La4Bi3N2 (lanthanum bismuth nitride) (C2/m); r2SCAN+rVV10; ΔHf -1.24 eV/atom
SrMgAg4Sn2 intermetallic (R-3m); r2SCAN meta-GGA; ΔHf -0.21 eV/atom
Zr3NiRh2Zn3 intermetallic (P-62m); r2SCAN meta-GGA; ΔHf -0.61 eV/atom
Hf3FeZn2 intermetallic (Cmmm); r2SCAN meta-GGA; ΔHf -0.21 eV/atom
B2 O16 S4 Zn1 (P2_1/c); r2SCAN meta-GGA; ΔHf -1.61 eV/atom
Au2ZrAl intermetallic (Fm-3m); r2SCAN meta-GGA; ΔHf -0.58 eV/atom
NaPaCl14 (P1); r2SCAN+rVV10; ΔHf -1.16 eV/atom
Rb6I2BrCl3 (C2/m); r2SCAN+rVV10; ΔHf -2.02 eV/atom
Mo3Rh5 intermetallic (Amm2); r2SCAN meta-GGA; ΔHf -0.22 eV/atom
Ta4Nb4W intermetallic (I4/mmm); r2SCAN meta-GGA; ΔHf -0.03 eV/atom
YNb2Ga2 intermetallic (I4/mmm); r2SCAN meta-GGA; ΔHf -0.45 eV/atom
As1 Ni1 O2 (P1); r2SCAN+U; ΔHf -0.93 eV/atom
CaGeSi (C2/m); r2SCAN meta-GGA; ΔHf -0.49 eV/atom
RbNaUBr6 (P-31c); r2SCAN+U; ΔHf -1.77 eV/atom
YZnTe2 (Amm2); r2SCAN+rVV10; ΔHf -1.08 eV/atom
ScPd15Zn4 intermetallic (P4/mmm); r2SCAN meta-GGA; ΔHf -0.42 eV/atom
C24H18Cu2I2N4O3 (C2); r2SCAN+rVV10; ΔHf -0.11 eV/atom
Zr2Co3Cu4 intermetallic (Fmmm); r2SCAN meta-GGA; ΔHf -0.22 eV/atom
In3 Se2 Te2 (C2/m); r2SCAN+rVV10; ΔHf -0.51 eV/atom
Zr2Ni6Zn intermetallic (P-3m1); r2SCAN meta-GGA; ΔHf -0.33 eV/atom
Cr3NiRh4 intermetallic (I4/mmm); r2SCAN meta-GGA; ΔHf -0.11 eV/atom
ScTaCr4 intermetallic (F-43m); r2SCAN meta-GGA; ΔHf 0.18 eV/atom
ordered Zr0.5Ti1.5Bi (C2/m); r2SCAN meta-GGA; ΔHf -0.21 eV/atom
Ac2 Cl1 H2 P1 (P-3m1); r2SCAN meta-GGA; ΔHf -1.54 eV/atom